Simulation summary

HSE06 + SOC predicts that electrons in CaSbAsO6 (space group P-31c) has a peak relaxation-time-normalized power factor at 300 K of 2.8 ×10¹⁰ W/(m K² s), a peak relaxation-time-normalized power factor at 600 K of 7.7 ×10¹⁰ W/(m K² s) and a peak relaxation-time-normalized power factor at 900 K of 14 ×10¹⁰ W/(m K² s).
r2SCAN+rVV10 and r2SCAN gives BaCa2Te3 (space group P-3m1) an electron Fröhlich parameter α$_{e}$ of 1.31, an electron polaron binding energy of 31 meV, an electron polaron mass of 0.48 mₑ, a hole Fröhlich parameter α$_{h}$ of 1.34, a polaron binding energy E$_{p}$ (holes) of 32 meV and a polaron mass for holes of 0.53 mₑ.